- Ca3Ir (space group #62): DFT (r2SCAN) states at the Fermi level per eV per atom of its element (Ca 3d) 0.28, states at the Fermi level per eV per atom of its element (Ir 5d) 0.22
- ZrPd3Au4 (space group Immm): DFT (r2SCAN) states at the Fermi level per eV per atom of its element (Zr 4d) 0.47, states at the Fermi level per eV per atom of its element (Pd 4d) 0.15, states at the Fermi level per eV per atom of its element (Au 5d) 0.075
- RuIrGaAl (space group F-43m): DFT (r2SCAN) states at the Fermi level per eV per atom of its element (Ru 4d) 0.47, states at the Fermi level per eV per atom of its element (Ir 5d) 0.23, states at the Fermi level per eV per atom of its element (Ga 4s) 0.007, states at the Fermi level per eV per atom of its element (Ga 4p) 0.11, states at the Fermi level per eV per atom of its element (Al 3p) 0.10
- Ti5In2Ga (space group #139): DFT (r2SCAN) states at the Fermi level per eV per atom of its element (Ti 3d) 0.99, states at the Fermi level per eV per atom of its element (In 5s) 0.032, states at the Fermi level per eV per atom of its element (In 5p) 0.26, states at the Fermi level per eV per atom of its element (Ga 4s) 0.004, states at the Fermi level per eV per atom of its element (Ga 4p) 0.16
- Ba2CuAl (space group Amm2): DFT (r2SCAN) states at the Fermi level per eV per atom of its element (Ba 5d) 0.79, states at the Fermi level per eV per atom of its element (Cu 3d) 0.080, states at the Fermi level per eV per atom of its element (Al 3p) 0.74
- Mg3Zn4Al2 (space group C2/m): DFT (r2SCAN) states at the Fermi level per eV per atom of its element (Zn 3d) 0.010, states at the Fermi level per eV per atom of its element (Al 3p) 0.50
- PdPtAuAl (space group P4mm): DFT (r2SCAN) states at the Fermi level per eV per atom of its element (Pd 4d) 0.19, states at the Fermi level per eV per atom of its element (Pt 5d) 0.23, states at the Fermi level per eV per atom of its element (Au 5d) 0.10, states at the Fermi level per eV per atom of its element (Al 3p) 0.28
- ZrNb5C4 (space group C2/m): DFT (r2SCAN) states at the Fermi level per eV per atom of its element (Zr 4d) 0.23, states at the Fermi level per eV per atom of its element (Nb 4d) 0.64, states at the Fermi level per eV per atom of its element (C 2p) 0.089
- Mg5In5Ga2 (space group #12): DFT (r2SCAN) states at the Fermi level per eV per atom of its element (In 5s) 0.12, states at the Fermi level per eV per atom of its element (In 5p) 0.40, states at the Fermi level per eV per atom of its element (Ga 4s) 0.13, states at the Fermi level per eV per atom of its element (Ga 4p) 0.36
- Sc3RuPt2 (space group #123): DFT (r2SCAN) states at the Fermi level per eV per atom of its element (Sc 3d) 0.27, states at the Fermi level per eV per atom of its element (Ru 4d) 0.19, states at the Fermi level per eV per atom of its element (Pt 5d) 0.16
- La4IrCu3 (space group #25): DFT (r2SCAN) states at the Fermi level per eV per atom of its element (La 5d) 1.04, states at the Fermi level per eV per atom of its element (La 4f) 0.099, states at the Fermi level per eV per atom of its element (Ir 5d) 0.25, states at the Fermi level per eV per atom of its element (Cu 3d) 0.075
- Ba4AgGe3 (space group #25): DFT (r2SCAN) states at the Fermi level per eV per atom of its element (Ba 5d) 0.34, states at the Fermi level per eV per atom of its element (Ag 4d) 0.055, states at the Fermi level per eV per atom of its element (Ge 4s) 0.021, states at the Fermi level per eV per atom of its element (Ge 4p) 0.31
- Cu4InGa (space group C2/m): DFT (r2SCAN) states at the Fermi level per eV per atom of its element (Cu 3d) 0.095, states at the Fermi level per eV per atom of its element (In 5s) 0.074, states at the Fermi level per eV per atom of its element (In 5p) 0.40, states at the Fermi level per eV per atom of its element (Ga 4s) 0.089, states at the Fermi level per eV per atom of its element (Ga 4p) 0.41
- BaCrS3 (space group #194): DFT (r2SCAN) states at the Fermi level per eV per atom of its element (Ba 5d) 0.13, states at the Fermi level per eV per atom of its element (Cr 3d) 0.71, states at the Fermi level per eV per atom of its element (S 3p) 1.07
- Ca2La3Bi3 (space group #193): r²SCAN+rVV10 states at the Fermi level per eV per atom of its element (Ca 3d) 0.26, states at the Fermi level per eV per atom of its element (La 5d) 0.60, states at the Fermi level per eV per atom of its element (La 4f) 0.055, states at the Fermi level per eV per atom of its element (Bi 6s) 0.007, states at the Fermi level per eV per atom of its element (Bi 6p) 0.050
- Sn2AsSe (space group I41/amd): r²SCAN+rVV10 states at the Fermi level per eV per atom of its element (Sn 5s) 0.16, states at the Fermi level per eV per atom of its element (Sn 5p) 0.19, states at the Fermi level per eV per atom of its element (As 4s) 0.033, states at the Fermi level per eV per atom of its element (As 4p) 0.38, states at the Fermi level per eV per atom of its element (Se 4p) 0.23